Simulation summary

monoclinic B3GaLuY3 in #8
functional: PBEsol
remark: doubtful: the cell and its end members may not have kept one structure
energy of mixing from Y3LuB4 and Y3LuGa4 in the Cm structure: 173.8 meV/atom